First-principles data

amorphous SiO2 with 4.1 OH per nm², reaction C2H5O* + H* → EtOH at a full inhibitor layer of ethanol (bound by EtOH + OH* → C2H5O* + H2O; 3.4 per nm²), 1.45 nm² cell | ωB97M-V//r2SCAN+rVV10 (remark: r2SCAN+rVV10 missed its lab check on layers' densities and losses; one patch of a glass that a learned potential made; the slab has a lower form) | ΔE_r (gaseous product desorbed): 2.23 eV
CaF2-type NiSi2, vanadium dopant on a Ni site | r²SCAN (remark: not checked against measurements) | one third of the trace of the isotropic elastic dipole tensor, Tr(P)/3 (positive if the defect expands the lattice): 5.2 eV
diamond cubic Si [Fd-3m], Y_{i}, charge +1, spin 1, about C3v symmetry, nucleus: Y with 10 Si at 2.56 to 2.87 Å, part of the defect and with the most spin | HSE06 (remark: hardly checked against measurements for such a metal; the ground state is unsure; the orbital term is left out, and may be large; the isotropic part lacks core polarization) | smallest-magnitude principal component of A(⁸⁹Y): -0.24 MHz | ⁸⁹Y hyperfine A-tensor eigenvalue of second-largest magnitude: -0.24 MHz | ⁸⁹Y hyperfine A-tensor eigenvalue of largest magnitude: 1.70 MHz
clean (10-10) surface of AlN following HCl adsorption to a coverage of 1.1 molecules/nm², 0.93 nm² cell | RPBE//r2SCAN+rVV10 | vacuum level offset between the modified and unmodified surfaces (modified minus unmodified), referenced to the bulk-like region of the slab: 0.57 eV
wurtzite Al0.75Sc0.25N with Y on 12.5% of the cation sites, stress-free, one quasi-random Al30Sc12Y6N48 cell, lowest unconstrained path found for polarization reversal in 48 formula units | r2SCAN+rVV10 (remark: not checked against measurements) | transition-state energy for polarization switching, relative to the initial polar state: 51.6 meV per formula unit
amorphous InGaZnO4, Zn atom (neighbours O at 1.91, 1.97 and 2.03 Å; H at 1.67 Å; nearest metal Ga at 3.08 Å; 1.58 Å from the defect) at an O vacancy holding one H (charge -1; as H on metal; the missing O was bonded to 2 In, 1 Ga and 1 Zn; nearest metals Zn at 1.6 Å, Ga at 2.2 Å, In at 2.4 Å, Ga at 3.1 Å and In at 3.3 Å) | r2SCAN ΔSCF (remark: not checked against measurements; a learned potential made the glass; metals trap two of the electrons, and in HSE06 such forms are almost never as stable as charge +1; without the cell's charged background, about 0.2 eV higher per unit of positive charge) | Zn 2p BE shift vs. mean Zn BE of the defect-free film: -0.11 eV
aqueous reaction of water with the SiGe model cluster GeH2(SiH3)-SiH3 that breaks the Ge–Si bond, 3 further explicit waters, in pure water, direct path with no adduct | PBE0-D3(BJ)/SMD//B3LYP-D4 (remark: this method missed its lab check; the change with temperature is unreliable; ωB97M-V's barriers for Ge and SiGe are far above those from measured etch rates) | decadic logarithm of the Eyring–Polanyi rate per bond in s⁻¹ at 80 °C in neat water: -17.1 | decadic logarithm of the Eyring–Polanyi rate per bond in s⁻¹ at 160 °C in neat water: -12.8
β-Si3N4, (Si_{N} + V_{N}) complex, charge -1, spin 1/2, on the N site with 3 Si at a mean 1.74 Å and the N site with 3 Si at a mean 1.74 Å, about C1 symmetry, nucleus: Si with 2 N at 1.77 Å and 2 Si at 2.17 to 2.48 Å, 3.1 Å from the atom with the most spin | HSE06 (remark: this charge is never the stable one; the isotropic part lacks core polarization) | smallest-magnitude principal value of the ²⁹Si hyperfine tensor: -150 MHz | intermediate-magnitude principal value of the ²⁹Si hyperfine tensor: -154 MHz | ²⁹Si principal hyperfine coupling constant of largest magnitude: -167 MHz
polar Pca2_1 Hf0.5Zr0.5O2(111) slab between the (0001) faces of two ruthenium electrodes shorted together, 6 cation planes thick, ordered alloy, hcp Ru strained to fit the film, abrupt single-domain model, polarization counted from cubic fluorite, polarized from bottom to top, with one added H atom just under cation plane 6 from the bottom (by its place in the cubic fluorite), one per 45 Å², neutral cell, planes counted from the interface that the polarization points away from | r2SCAN+rVV10 (remark: not checked against measurements) | layer-resolved defect-induced band shift vs. E_F (cation layer 1): -0.03 eV | layer-resolved defect-induced band shift vs. E_F (cation layer 2): -0.08 eV | layer-resolved defect-induced band shift vs. E_F (cation layer 3): -0.14 eV | layer-resolved defect-induced band shift vs. E_F (cation layer 4): -0.21 eV | layer-resolved defect-induced band shift vs. E_F (cation layer 5): -0.29 eV | layer-resolved defect-induced band shift vs. E_F (cation layer 6): -0.12 eV
the gas-phase dissociation SiF2(NHtBu) → SiF2 + NHtBu | ωB97M-V//ωB97X-D3(BJ) (remark: not checked against measurements) | bond dissociation energy (BDE) at 0 K: 2.16 eV
a free-standing (100) film of 6 cation layers cut from brookite (Pbca) TiO2, indexed on a 9.2 × 5.4 × 5.1 Å cell, in-plane lattice relaxed, with areas as cut, bare | r2SCAN+rVV10 (remark: not checked against measurements) | effective coordination number (ECoN) of cation layer 1, counted from the surface (average of the two surfaces): 4.3 | effective coordination number (ECoN) of cation layer 2, counted from the surface (average of the two surfaces): 5.9 | effective coordination number (ECoN) of cation layer 3, counted from the surface (average of the two surfaces): 5.8
Co [Fm-3m], freestanding 0.69-nm-thick (100)-oriented thin film, 4 atomic layers | RPBE on rescaled PBEsol geometries (remark: not checked against measurements) | formation energy per atom relative to the parent bulk crystal at 0 K: 0.432 eV/atom | surface excess energy based on nominal area at 0 K: 2.19 J m⁻²
gas-phase reaction Fe(hfac)3 + H2O → Fe(OH)(hfac)2 + Hhfac, hfac: hexafluoroacetylacetonato | PBE0-D3(BJ) (remark: not checked against measurements; the saddle lies below the separated products; a ground state's spin is unsure; the barrier from the reactants' complex may be much higher) | single-step enthalpy barrier at 298 K from separated reactants: 67.5 kJ/mol | entropy of activation at 298 K and 1 bar (elementary step, from separated reactants): -145 J/(mol K)
splitting of surface-bound cyclo[C(CHC)CCCHCH] into the adsorbed fragments cyclo[CCCCHCH] and CHC on ruthenium (10-15) | harmonic transition-state theory on optB88-vdW//rev-vdW-DF2 (remark: the same calculation in rev-vdW-DF2 missed its lab check on barriers) | log10(k_1/s⁻¹), forward step, T = 200 °C: 1.5 | log10(k_1/s⁻¹), forward step, T = 300 °C: 3.6 | log10(k_1/s⁻¹), forward step, T = 400 °C: 5.0 | log10 of the backward rate constant in site⁻¹ s⁻¹ at 300 °C and unit coverages: 3.5
amorphous Al2O3 surface bearing 7.2 OH groups per nm², reaction MoCl5 → MoCl4* + Cl* at a full inhibitor layer of bis(dimethylamino)dimethylsilane (bound by SiMe2(NMe2)2 + H* → SiC4H12N* + C2H7N; 1.8 per nm²), less one molecule per cell,, 1.11 nm² cell | r2SCAN+rVV10 (remark: not checked against measurements; one patch of a glass that a learned potential made; the slab has a lower form) | apparent activation energy relative to the separated reactants: -1.09 eV | E_TS − E_IS, with the adsorbed state as initial state (IS): 0.61 eV | shift of the transition-state energy by the inhibitor, inhibited less uninhibited surface, each at its best site: 0.67 eV | reaction energy before product desorption, relative to the separated reactants: -1.51 eV
HfZrO4 (hafnium zirconium oxide) [Pc], Cu_{Hf}, polar orthorhombic phase, Hf and Zr in alternate (001) planes, charge -2, spin 1/2, about C1 symmetry, nucleus: O with 1 Hf at 2.11 Å, 2 Zr at 2.12 to 2.21 Å and 1 Cu at 2.19 Å, 2.19 Å from the atom with the most spin | HSE06 | ¹⁷O principal hyperfine coupling constant (smallest in magnitude): -17.5 MHz | intermediate-magnitude principal value of the ¹⁷O hyperfine tensor: -17.6 MHz | largest-magnitude principal value of the ¹⁷O hyperfine tensor: -41.5 MHz | core-polarisation term of the isotropic ¹⁷O HFCC: 5.99 MHz
Si–H bond-breaking reaction of Si(GeH3)(OH)2–H, a cluster model for SiGe, with OH⁻(aq), 3 further explicit waters, etchant at 1 mol/L, associative path | ωB97M-V/SMD//B3LYP-D4 (remark: this method missed its lab check) | E_el(reactant complex) − E_el(separated reactants): -87.1 kJ/mol | electronic energy of TS1 (Si–O bond formation) relative to the isolated reactants: -38.0 kJ/mol | ΔE_elec of the intermediate (adduct) vs. separated reactants: -74.8 kJ/mol | electronic energy of TS2 (Si–H bond cleavage and H transfer) relative to separated reactants: -30.7 kJ/mol | electronic energy change from the isolated reactants to the product complex: -144.0 kJ/mol
cubic Y2O3, Ru_{i}, with the pure elements as reservoirs | r2SCAN with HSE06 band edges (remark: a lower state may be missing; not checked against measurements) | E_form (E_F at midgap): 3.27 eV | ground-state defect charge for E_F − E_V = E_g/2: 2 e
(111)-oriented bixbyite In2O3 with 1.7 oxygen atoms per nm² of its clean surface exchanged for bromine at 2 Br per O, reaction O(surface) + 2 HBr(g) → 2 Br(surface) + H2O(g), 1.78 nm² cell | rev-vdW-DF2//r2SCAN+rVV10 (remark: not checked against measurements) | mean reaction energy between zero coverage and this coverage: -2.99 eV | average reaction energy from 0.6 per nm² to this coverage: -2.88 eV
a-In–Ga–Zn–O with cation ratio In:Ga:Zn = 1:1:2, In atom (bonded to 5 O; 3.67 Å from the defect) at interstitial H (charge -1; as H on metal; nearest metals Zn at 1.5 Å, In at 2.0 Å, In at 3.3 Å, Zn at 3.6 Å and In at 3.7 Å) | r²SCAN (remark: not checked against measurements; a learned potential made the glass; usually not the lowest form at this charge; includes a lasting rearrangement of the glass; without the cell's charged background, about 0.2 eV higher per unit of positive charge; with the core hole its sign may differ) | initial-state ΔBE(In 1s) vs. the In mean in the defect-free film: -0.04 eV | initial-state In 1s core-level binding energy shift relative to the same atom in the defect-free structure: -0.18 eV
monoclinic HfO2, As_{Hf}, net spin 0 μB at charge -3 and 1 μB at charge -4 | DD-r2SCAN (remark: one charge is never the lowest (negative U); the same atoms are lower as another defect; a lower electronic state was found; it has rearranged away from the named sites; one vibration describes it poorly; the carrier changes its orbital on the way; from an extrapolated curve; such barriers missed their lab check, and real ones can be far lower) | classical barrier for electron capture at charge state -3 (configuration-coordinate diagram): 1.58 eV | Marcus activation energy for electron capture by the defect in charge state -3: 0.58 eV
monoclinic ZrO2 [P21/c], F on O's site next to N on O's site, in its lowest form at each charge | HSEsol (remark: one charge would lose its carrier to a band; not checked against measurements) | trap level E_t − E_v (-1/0): 5.25 eV | d(E_T − E_V)/dp, 0/-1 level: 23 meV/GPa | pressure derivative of the (0/-1) level depth below the conduction-band minimum: -16 meV/GPa
pair of neutral Kr and La atoms in vacuum, lowest electronic state found, head-on collision, by centre-of-mass energy | scalar-relativistic PBE0 (remark: not checked against measurements) | apsis of the collision at 1000 eV: 0.695 angstrom | apsis of the collision at 3000 eV: 0.4905 angstrom
gas-phase reaction SeHEt → SeH + Et | ωB97M(2)//PBE0-D3(BJ) | bond dissociation enthalpy (BDE) at 298 K: 267.0 kJ/mol
MoP (molybdenum phosphide) [P-6m2], freestanding 0.8-nm-thick (0001)-oriented thin film, 5 atomic layers, both faces Mo-terminated, 300 K, current along [1-100] | PBEsol + non-self-consistent spin-orbit coupling on rescaled r2SCAN geometries (remark: not checked against measurements; functionals differ widely on its moments) | ballistic conductance per unit width: 10.4 G₀/nm | Sharvin conductance per unit area: 1.02 ×10¹⁵ S/m² | (G_bal/A)/(G_bal/A)_bulk: 1.65 | conductivity normalised by its bulk value at the same constant τ: 0.831
CH3CH2CH2CH3 on the mixed aluminum/rhodium-terminated RhAl (110) surface | rev-vdW-DF2 | C–C bond length in the adsorbate: 1.52 angstrom
addition of H⁺ and Cl⁻ to neutral [PtCl(OH)3(H2O)2] in water to form [PtCl2(OH)2(H2O)2] with elimination of H2O | PBE0-D3(BJ)/SMD//B3LYP-D4 with 12 explicit outer waters (remark: not checked against measurements, and ωB97M-V/SMD's mean absolute error on binding constants is 1.8 log units) | logarithmic equilibrium constant log K at 25 °C: 1.6
surface V_Al on HfAl(001) (CrB prototype, Al/Hf termination), ideal cut | RPBE + transition-state theory with r2SCAN vibrations (remark: the same calculation in r2SCAN missed its lab check on pure metals' adatoms; this ideal face wouldn't be stable in equilibrium) | log10 D_defect (cm²/s) at 300 °C, ∥ [100]: -8.0 | log10 of the surface diffusion coefficient for mass transport times layer thickness, δD_s in cm³/s, at 100 °C along [100] for the stoichiometric crystal: -30.3 | log10 of the surface diffusion coefficient for mass transport times layer thickness, δD_s in cm³/s, at 300 °C along [100] for the stoichiometric crystal: -23.2 | log10 of the surface diffusion coefficient for mass transport times layer thickness, δD_s in cm³/s, at 400 °C along [100] for the stoichiometric crystal: -21.3
N dangling bond (backed by two Si) near the interface of SiO2 on Si3N4 (model 2), 2.7 Å into the amorphous Si3N4 from interface 2 | r²SCAN (remark: one site in one model; shallow levels aren't counted; the defect moves or rebonds away from this site; probably a metastable form) | q for E_VBM ≤ E_F ≤ E_CBM in a-Si3N4: -1 e
gaseous CrO2F, name: fluorodioxochromium | ωB97X-D3(BJ) | Hirshfeld atomic charge of Cr: 0.87 e | Hirshfeld (stockholder) charge of each O atom: -0.30 e | Hirshfeld atomic charge of F: -0.27 e | Hirshfeld ρ_s(Cr): 1.14 | Hirshfeld spin population ρ_spin of each O: -0.07 | Hirshfeld ρ_s(F): 0.01
fourth transition state in the aqueous cleavage of the Si-O bond of SiF3-OGe(OH)3 (a cluster model of SiGe's oxide) by OH⁻, 3 further explicit waters, etchant at 1 mol/L, associative path; at this point: Si-O breaks | B3LYP-D4/C-PCM (remark: the vibrations don't confirm a saddle) | d(Si–O) for the bond to the leaving group: 2.135 angstrom | magnitude of the imaginary wavenumber: 1 cm^-1
wurtzite GaN, (V_{Ga} + V_{N}) complex, net spin 2 μB at charge +2 and 1 μB at charge +1 | HISS (remark: such values missed their lab check) | vertical luminescence energy for conduction-band electron capture, initial defect charge +2: 2.08 eV | optical ionization energy (vertical) for electron detrapping from charge +1: 3.53 eV | vertical emission energy for radiative hole capture at charge state +1: 0.53 eV | vertical excitation energy from the VBM to the defect level, initial charge state +2: 1.98 eV